Computed values

r²SCAN run on Sc₅ZrRh₆ in C2/m finished: density of states within about 0.4 eV of the Fermi level = 0.498 states/eV per atom